Simulation summary

| crystal | system | method | remark | result |
|---|---|---|---|---|
| the reaction AlH3(N(CH3)3)* → AlH2(N(CH3)3)* + H* on Mo(110) | - | harmonic transition-state theory on RPBE//rev-vdW-DF2 | it probably has a faster way to split | log10 of the rate constant of the forward reaction in s⁻¹ at 200 °C 12.4; log10 of the rate constant of the forward reaction in s⁻¹ at 300 °C 12.6; log10 of the rate constant of the forward reaction in s⁻¹ at 400 °C 12.6; log₁₀(k_−1/s⁻¹), reverse step, per site with θ = 1 for each reacting adsorbate, T = 300 °C 10.5; log10 of the fraction of gas-phase collisions with the surface that lead to reaction at 300 °C 0.0 |
| reaction HCOOH* → HCO* + OH* on Ru(0001) precovered with 1.3 (EtCp) per nm² | 1.59 nm² surface supercell | harmonic transition-state theory on r2SCAN+rVV10//rev-vdW-DF2 | the same calculation in rev-vdW-DF2 missed its lab check on clean surfaces' barriers | log10 of the rate constant of the forward reaction in s⁻¹ at 200 °C 10.8; log10 of the rate constant of the forward reaction in s⁻¹ at 300 °C 11.0; log10 of the rate constant of the forward reaction in s⁻¹ at 400 °C 11.2 |
| CHCHCHCHC* dissociation to CCHCHCHC* + H* at the (111) surface of rhodium | - | harmonic transition-state theory on r2SCAN+rVV10//rev-vdW-DF2 | the same calculation in rev-vdW-DF2 missed its lab check on barriers; the slab's lower magnetic state isn't used | log10 of the rate constant of the forward reaction in s⁻¹ at 200 °C 11.0; log10 of the rate constant of the forward reaction in s⁻¹ at 300 °C 11.5; log10 of the rate constant of the forward reaction in s⁻¹ at 400 °C 11.9; log₁₀(k_−1/s⁻¹), reverse step, per site with θ = 1 for each reacting adsorbate, T = 300 °C 7.3 |